{"formula": "(2×2)-O/Ru(0001) (0.25 ML, hcp hollow)", "case": "surface Ru atom (bonded to 9 Ru, and to N of the adsorbate; 1.2 Å below the adsorbate-free surface's top heavy atom) beside intact adsorbed BuNH2, coverage 0.99 per nm²", "xc": "r2SCAN on r2SCAN+rVV10 geometries", "Bader charge of Ru (ground state) [e]": 0.14, "Bader charge of Ru (with the core hole, counting its charge) [e]": -0.16}